Simulation summary

## CoTi3Se6 (cobalt titanium selenide) (R-3)
r²SCAN results
resistivity–mean free path product along the worst axis: 112 ×10⁻¹⁶ Ω m²

## MnNi5Rh2 intermetallic (Pbam)
r²SCAN results
resistivity–mean free path product along the worst axis: 12.3 ×10⁻¹⁶ Ω m²
current spin polarization: 54 %

## Ca2Cu3Zn intermetallic (Fmmm)
r²SCAN results
resistivity–mean free path product along the worst axis: 15.6 ×10⁻¹⁶ Ω m²

## Rh3Al intermetallic (P63/mmc)
r²SCAN results
resistivity–mean free path product along the worst axis: 13.7 ×10⁻¹⁶ Ω m²